DFT results

With HSE06 on r2SCAN geometries, we obtain for a Zn atom (bonded to 4 O; 4.00 Å from the defect) at an O vacancy (charge 0; the missing O was bonded to 1 In and 2 Ga; nearest metals Ga at 1.9 Å, In at 2.2 Å, Ga at 3.0 Å, In at 3.0 Å and Zn at 3.5 Å) in non-crystalline InGaZnO₄ (remark: such values missed their lab check; a learned potential made the glass; includes a lasting rearrangement of the glass; the sign means little, as η is near 1) a ⁶⁷Zn quadrupolar coupling constant C_Q of 30.5 MHz.